Formula; System; Method; Remark; Result
amorphous 5:1:3 indium-gallium-zinc oxide; In atom (bonded to 5 O at 2.07 to 2.17 Å), defect-free, quenched sample 6; HSE06 on r2SCAN geometries; "such values missed their lab check, which had only other elements; a learned potential made the glass"; quadrupole coupling C_Q of ¹¹⁵In -224 MHz
amorphous 3:1:1 indium-gallium-zinc oxide; In atom (bonded to 6 O at 2.09 to 2.58 Å), defect-free, quenched sample 8; r2SCAN; "such values missed their lab check, which had only other elements; a learned potential made the glass"; "quadrupole coupling C_Q of ¹¹⁵In 162 MHz; field-gradient asymmetry η 0.12"
amorphous indium zinc oxide with an atomic In:Zn ratio of 2:1; "In atom (bonded to 5 O; 2.00 Å from the defect) at an O vacancy (charge +2; the missing O was bonded to 3 In; nearest metals In at 2.0 Å, In at 2.0 Å, In at 2.2 Å, In at 3.4 Å and In at 3.4 Å)"; r2SCAN; "such values missed their lab check, which had only other elements; a learned potential made the glass"; "quadrupole coupling C_Q of ¹¹⁵In -187 MHz; field-gradient asymmetry η 0.27"
amorphous In-Zn oxide (In:Zn = 1:3); "In atom (bonded to 6 O; 3.79 Å from the defect) at interstitial H (charge -1; as a hydroxyl; nearest metals In at 2.6 Å, Zn at 2.7 Å, In at 2.7 Å, Zn at 2.9 Å and Zn at 2.9 Å)"; LAK on r2SCAN geometries; "such values missed their lab check, which had only other elements; a learned potential made the glass; it may ionize in a larger cell; metals trap two of the electrons, and in HSE06 such forms are almost never as stable as charge +1; includes a lasting rearrangement of the glass"; quadrupole coupling C_Q of ¹¹⁵In 234 MHz
amorphous 5:1:6 indium-gallium-zinc oxide; "In atom (bonded to 6 O; 3.74 Å from the defect) at an O vacancy holding two H (charge 0; as two H on metals; the missing O was bonded to 1 In and 2 Zn; nearest metals Zn at 1.9 Å, In at 2.1 Å, Zn at 2.1 Å, Zn at 2.8 Å and Zn at 3.0 Å)"; HSE06 on r2SCAN geometries; "such values missed their lab check, which had only other elements; a learned potential made the glass; includes a lasting rearrangement of the glass"; quadrupole coupling C_Q of ¹¹⁵In 127 MHz
amorphous indium zinc oxide with an atomic In:Zn ratio of 5:1; In atom (bonded to 6 O at 2.07 to 2.38 Å), defect-free, quenched sample 4; r2SCAN; "such values missed their lab check, which had only other elements; a learned potential made the glass"; "quadrupole coupling C_Q of ¹¹⁵In 190 MHz; field-gradient asymmetry η 0.57"
glassy In2O3; "In atom (bonded to 6 O; 2.15 Å from the defect) at an O vacancy (charge +2; the missing O was bonded to 4 In; nearest metals In at 2.1 Å, In at 2.3 Å, In at 2.6 Å, In at 2.7 Å and In at 3.3 Å)"; LAK on r2SCAN geometries; "such values missed their lab check, which had only other elements; a learned potential made the glass"; quadrupole coupling C_Q of ¹¹⁵In -187 MHz
amorphous indium gallium oxide with an atomic In:Ga ratio of 2:1; "In atom (bonded to 6 O; 2.76 Å from the defect) at interstitial H (charge -1; as a hydroxyl; nearest metals In at 2.1 Å, In at 2.4 Å, In at 2.4 Å, In at 2.7 Å and In at 2.8 Å)"; LAK on r2SCAN geometries; "such values missed their lab check, which had only other elements; a learned potential made the glass; the structure isn't a minimum in HSE06; it may ionize in a larger cell; metals trap two of the electrons, and in HSE06 such forms are almost never as stable as charge +1"; quadrupole coupling C_Q of ¹¹⁵In 129 MHz
amorphous In-Ga-Zn oxide (In:Ga:Zn = 2:1:2); "In atom (with a share of the trapped electrons; neighbours O at 2.07, 2.12, 2.27 and 2.43 Å; nearest metal Zn at 2.56 Å; 2.67 Å from the defect) at interstitial H (charge -1; as a hydroxyl; nearest metals Zn at 2.4 Å, Zn at 2.5 Å, In at 2.7 Å, In at 2.9 Å and In at 3.0 Å)"; LAK on r2SCAN geometries; "such values missed their lab check, which had only other elements; a learned potential made the glass; it may ionize in a larger cell; metals trap two of the electrons, and in HSE06 such forms are almost never as stable as charge +1; includes a lasting rearrangement of the glass; the sign means little, as η is near 1"; "quadrupole coupling C_Q of ¹¹⁵In -326 MHz; field-gradient asymmetry η 0.89"
amorphous indium gallium oxide with an atomic In:Ga ratio of 1:2; "In atom (bonded to 5 O; 3.96 Å from the defect) at an O vacancy holding one H (charge +1; as H on metal; the missing O was bonded to 3 In and 1 Ga; nearest metals Ga at 1.9 Å, In at 2.1 Å, In at 2.3 Å, In at 2.7 Å and In at 3.6 Å)"; LAK on r2SCAN geometries; "such values missed their lab check, which had only other elements; a learned potential made the glass"; quadrupole coupling C_Q of ¹¹⁵In 204 MHz
amorphous 10:1:1 indium-gallium-zinc oxide; In atom (bonded to 6 O at 2.07 to 2.48 Å) (the higher in coupling of 2 such), defect-free, quenched sample 6; HSE06 on r2SCAN geometries; "such values missed their lab check, which had only other elements; a learned potential made the glass; the sign means little, as η is near 1"; quadrupole coupling C_Q of ¹¹⁵In 205 MHz
amorphous InGaZnO4 of low density (5.24 g/cm³); "In atom (bonded to 4 O; to 5 O without the defect; 2.10 Å from the defect) at an O vacancy with one H 2.3 Å away (charge +1; as H on metal; the missing O was bonded to 1 In, 1 Ga and 1 Zn; the metals nearest to the vacant site are In at 2.1 Å, Zn at 2.4 Å, Ga at 3.3 Å, In at 3.5 Å and Zn at 3.7 Å)"; LAK on r2SCAN geometries; "such values missed their lab check, which had only other elements; a learned potential made the glass; includes a lasting rearrangement of the glass"; quadrupole coupling C_Q of ¹¹⁵In -252 MHz
amorphous indium zinc oxide with an atomic In:Zn ratio of 1:2; "In atom (neighbours O at 2.08, 2.12, 2.14 and 2.18 Å; H at 1.87 Å; nearest metal In at 3.10 Å; 1.87 Å from the defect) at an O vacancy holding two H (charge +2; as one H on metal and a hydroxyl; the missing O was bonded to 2 In and 2 Zn; nearest metals In at 2.1 Å, Zn at 2.1 Å, Zn at 2.4 Å, In at 2.8 Å and Zn at 3.0 Å)"; r2SCAN; "such values missed their lab check, which had only other elements; a learned potential made the glass"; "quadrupole coupling C_Q of ¹¹⁵In 263 MHz; field-gradient asymmetry η 0.23"
amorphous 2:1:1 indium-gallium-zinc oxide; "In atom (bonded to 6 O; 3.96 Å from the defect) at interstitial H (charge +1; as a hydroxyl; nearest metals Zn at 2.5 Å, In at 2.6 Å, Zn at 2.7 Å, Ga at 2.9 Å and Zn at 2.9 Å)"; HSE06 on r2SCAN geometries; "such values missed their lab check, which had only other elements; a learned potential made the glass; includes a lasting rearrangement of the glass"; quadrupole coupling C_Q of ¹¹⁵In 39 MHz
amorphous In-Ga oxide (In:Ga = 3:1); "In atom (bonded to 6 O; 2.74 Å from the defect) at interstitial H (charge +1; as a hydroxyl; nearest metals Ga at 2.2 Å, In at 2.6 Å, In at 2.6 Å, In at 2.7 Å and In at 2.7 Å)"; r2SCAN; "such values missed their lab check, which had only other elements; a learned potential made the glass"; "quadrupole coupling C_Q of ¹¹⁵In 274 MHz; field-gradient asymmetry η 0.78"
amorphous In-Zn oxide (In:Zn = 1:1); In atom (bonded to 6 O at 2.12 to 2.23 Å), defect-free, quenched sample 6; r2SCAN; "such values missed their lab check, which had only other elements; a learned potential made the glass; the sign means little, as η is near 1"; "quadrupole coupling C_Q of ¹¹⁵In -112 MHz; field-gradient asymmetry η 0.92"
amorphous In-Ga-Zn oxide (In:Ga:Zn = 4:1:1); In atom (bonded to 6 O at 2.11 to 2.47 Å), defect-free, quenched sample 7; HSE06 on r2SCAN geometries; "such values missed their lab check, which had only other elements; a learned potential made the glass"; quadrupole coupling C_Q of ¹¹⁵In 180 MHz
amorphous 2:3:1 indium-gallium-zinc oxide; In atom (bonded to 5 O at 2.06 to 2.18 Å), defect-free, quenched sample 7; HSE06 on r2SCAN geometries; "such values missed their lab check, which had only other elements; a learned potential made the glass"; quadrupole coupling C_Q of ¹¹⁵In 114 MHz
amorphous In-Ga-Zn oxide (In:Ga:Zn = 2:1:3); "In atom (bonded to 6 O; 2.70 Å from the defect) at interstitial H (charge +1; as a hydroxyl; nearest metals Ga at 2.4 Å, Zn at 2.6 Å, Zn at 2.7 Å, In at 2.7 Å and Ga at 3.0 Å)"; LAK on r2SCAN geometries; "such values missed their lab check, which had only other elements; a learned potential made the glass"; quadrupole coupling C_Q of ¹¹⁵In -189 MHz
amorphous 3:1:2 indium-gallium-zinc oxide; "In atom (bonded to 5 O; 3.17 Å from the defect) at interstitial H (charge -1; as a hydroxyl; nearest metals Ga at 2.3 Å, In at 2.6 Å, In at 2.8 Å, In at 2.8 Å and Ga at 3.0 Å)"; HSE06 on r2SCAN geometries; "such values missed their lab check, which had only other elements; a learned potential made the glass; it may ionize in a larger cell; metals trap two of the electrons, and in HSE06 such forms are almost never as stable as charge +1"; quadrupole coupling C_Q of ¹¹⁵In -266 MHz
amorphous In-Ga oxide (In:Ga = 1:5); "In atom (bonded to 5 O; 2.56 Å from the defect) at interstitial H (charge +1; as a hydroxyl; nearest metals Ga at 2.4 Å, In at 2.6 Å, Ga at 2.7 Å, Ga at 2.9 Å and Ga at 3.0 Å)"; HSE06 on r2SCAN geometries; "such values missed their lab check, which had only other elements; a learned potential made the glass"; quadrupole coupling C_Q of ¹¹⁵In 193 MHz